Calculated properties

MgSiN2 (R-3m) by r²SCAN+D3(BJ) (remark: doubtful: it includes the strain energy of another functional's geometry) => energy per atom referenced to the Pna21 structure 256.9 meV atom⁻¹